MoWAl6 (C2/m)
functional: MACE-MPA-0 (machine-learned potential)
remark: doubtful: it relaxed to a cell whose proportions differ from the given one's by over 8%
average volume per atom: 14.4 Å³/atom